DFT results

compound; case; method; remark; result
(0001) face of wurtzite-structure ZnO after hydroxylation, carrying 5.6 OH bridges per nm²; "C atom (in C2H5O3Zn; bonded to 2 H, O and C) of the adsorbed product of the step O-ZnEt* + O3 → O-Zn(CH2CH2-OOOH)* (earlier: ZnEt2 binds at O-H and loses Et as C2H6), coverage 0.92 per nm²"; r2SCAN on r2SCAN+rVV10 geometries; "the slab has an unscreened polarization field; the product may have lower forms"; "Bader charge on C in the ground state 0.45 e; Q_Bader of C (final state, incl. core-hole charge) -0.61 e; change in adsorbate Bader electron population from the ground state to the core-hole state (overestimates electron transfer) 0.17"
clean TiN(100); "C atom (bonded to 3 H and N; one of 8 alike) of intact adsorbed Zr(NMe2)4, coverage 0.86 per nm²"; r2SCAN on r2SCAN+rVV10 geometries; -; "Bader charge on C in the ground state 0.35 e; full span of initial-state C 1s XPS shifts within the set of like atoms (highest − lowest) 0.60 eV"
clean Ge(100)-p(2×2) with buckled dimers; C atom (bonded to 3 H and C) of intact adsorbed EtOH, coverage 0.78 per nm²; r2SCAN on r2SCAN+rVV10 geometries; -; "Bader charge on C in the ground state 0.07 e; Q_Bader of C (final state, incl. core-hole charge) -1.14 e; change in adsorbate Bader electron population from the ground state to the core-hole state (overestimates electron transfer) 0.15"
pristine iridium (111) substrate; "C atom (bonded to 3 H and Ga; C-Ga 2.00 Å) of intact adsorbed GaMe3, coverage 0.98 per nm²"; r2SCAN on r2SCAN+rVV10 geometries; at best metastable, as a reacted form is lower; "Bader charge on C in the ground state -0.45 e; Q_Bader of C (final state, incl. core-hole charge) -1.30 e; change in adsorbate Bader electron population from the ground state to the core-hole state (overestimates electron transfer) 0.42"